Computed values

2H-MoS<sub>2</sub> (P6<sub>3</sub>/mmc, hexagonal), P<sub>S</sub>-N<sub>S</sub> complex, 2H polytype, at the measured lattice, charge 0, atom: Mo with 1 N at 2.00 Å, 4 S at 2.37 to 2.39 Å and 1 P at 2.42 Å, 2.0 Å from the defect
functional: r²SCAN ΔSCF
remark: such values missed their lab check, which had only other elements
change in molybdenum 3d binding energy from its perfect-crystal value: -0.13 eV
Mo 3d initial-state CLS vs. defect-free bulk: -0.11 eV
final-state contribution to the Mo 3d core-level shift relative to the perfect crystal: -0.02 eV

2H-WSe2 (P63/mmc), Mo on W's site next to a vacancy of Se, 2H polytype, at the measured lattice, charge 0, atom: Mo with 5 Se at 2.49 to 2.53 Å and 2 W at 3.09 Å, part of the defect
functional: PBEsol ΔSCF on r²SCAN geometries
remark: such values missed their lab check, which had only other elements
ΔE<sub>B</sub>(Mo 3d) relative to Mo_W (q = 0): -0.01 eV